| Formula | Case | Functional | Remark | Energy relative to 1 perovskite BaSnO3 + 1 rock-salt BaO [meV per formula unit] |
|---|---|---|---|---|
| Ruddlesden-Popper Ba2SnO4 | stress-free | r2SCAN+rVV10 | not checked against measurements | -427.7 |